Simulation summary

orthorhombic O8Pu3 (space group Cmcm, orthorhombic) by DFT-r2SCAN => magnetic moment per atom 0.73 Bohr magnetons per atom
EuFeTeO6 (space group P-31c) by r2SCAN+U => magnetic moment per atom 1.22 Bohr magnetons per atom
NaPaPuS4 (space group Imma) by r2SCAN+rVV10 => magnetic moment per atom 0.86 Bohr magnetons per atom
tetragonal Ir3La2NiP4 (space group P-4m2, tetragonal) by DFT-r2SCAN => magnetic moment per atom 0.10 Bohr magnetons per atom
Ta2NbCr (space group P4/mmm) by DFT-r2SCAN => magnetic moment per atom 0.00 Bohr magnetons per atom
triclinic C14H14Mn2NO8P (space group P-1, triclinic) by r2SCAN+rVV10 => magnetic moment per atom 0.00 Bohr magnetons per atom
tetragonal Pb4PuTe5 (space group I4/mmm, tetragonal) by r2SCAN+rVV10 => magnetic moment per atom 0.58 Bohr magnetons per atom
FeCo4Ga (space group C2/m) by DFT-r2SCAN => magnetic moment per atom 1.64 Bohr magnetons per atom
tetragonal Al3Fe4Ti (space group P4/mmm, tetragonal) by DFT-r2SCAN => magnetic moment per atom 0.00 Bohr magnetons per atom
A-site-ordered perovskite Cu3Mn4O12Th by r2SCAN+U => magnetic moment per atom 0.55 Bohr magnetons per atom; vs experimental value: saturation moment per atom = 0.47 μB (perovskite-like, powder, neutron diffraction)
orthorhombic AsMn2Pd5 (space group Pbam, orthorhombic) by DFT-r2SCAN => magnetic moment per atom 0.00 Bohr magnetons per atom
tetragonal MnNi6Zn (space group P4/mmm, tetragonal) by DFT-r2SCAN => magnetic moment per atom 0.83 Bohr magnetons per atom
orthorhombic K3O7PuSi2 (space group Cmcm, orthorhombic) by DFT-r2SCAN => magnetic moment per atom 0.38 Bohr magnetons per atom
orthorhombic GdO12Y7 (space group I212121, orthorhombic) by DFT-r2SCAN => magnetic moment per atom 0.35 Bohr magnetons per atom
trigonal AgCl6RbRh (space group P312, trigonal) by r2SCAN+rVV10 => magnetic moment per atom 0.11 Bohr magnetons per atom
orthorhombic GeSb2Sc5 (space group Pnma, orthorhombic) by DFT-r2SCAN => magnetic moment per atom 0.17 Bohr magnetons per atom
monoclinic CeLi3Sc2Se6 (space group C2/m, monoclinic) by DFT-r2SCAN => magnetic moment per atom 0.08 Bohr magnetons per atom
trigonal As2NbTi (space group P-3m1, trigonal) by DFT-r2SCAN => magnetic moment per atom 0.00 Bohr magnetons per atom
rhombohedral Br6LiPdRb2 (space group R-3m, rhombohedral) by r2SCAN+rVV10 => magnetic moment per atom 0.10 Bohr magnetons per atom
orthorhombic Co5IrZr6 (space group Cmmm, orthorhombic) by DFT-r2SCAN => magnetic moment per atom 0.49 Bohr magnetons per atom
triclinic CoO6Sr3Zn (space group P-1, triclinic) by r2SCAN+U => magnetic moment per atom 0.00 Bohr magnetons per atom
tetragonal Al4Mo2Yb (space group I4/mmm, tetragonal) by DFT-r2SCAN => magnetic moment per atom 0.00 Bohr magnetons per atom
FeC4PH12Br4 (space group F-43m) by r2SCAN+rVV10 => magnetic moment per atom 0.00 Bohr magnetons per atom
trigonal Cl9Cu2FeRb3 (space group P-3m1, trigonal) by r2SCAN+U => magnetic moment per atom 0.27 Bohr magnetons per atom
Ba5Ca2Ta3O15 (space group I4/m) by DFT-r2SCAN => magnetic moment per atom 0.04 Bohr magnetons per atom
Rb2U2TiS6 (space group C2/m) by r2SCAN+rVV10 => magnetic moment per atom 0.55 Bohr magnetons per atom
tetragonal Ba5I4Zn (space group I4/m, tetragonal) by r2SCAN+rVV10 => magnetic moment per atom 0.00 Bohr magnetons per atom
monoclinic AgGdPbSe3 (space group P21/m, monoclinic) by r2SCAN+rVV10 => magnetic moment per atom 0.00 Bohr magnetons per atom
monoclinic BCaO5Ru (space group C2/c, monoclinic) by DFT-r2SCAN => magnetic moment per atom 0.00 Bohr magnetons per atom
tetragonal CuHf4Zn3 (space group P4/mmm, tetragonal) by DFT-r2SCAN => magnetic moment per atom 0.00 Bohr magnetons per atom
monoclinic Ba2ClF7MnNi (space group P21/m, monoclinic) by r2SCAN+U => magnetic moment per atom 0.25 Bohr magnetons per atom
monoclinic Cl5GaPu (space group C2/c, monoclinic) by r2SCAN+rVV10 => magnetic moment per atom 0.00 Bohr magnetons per atom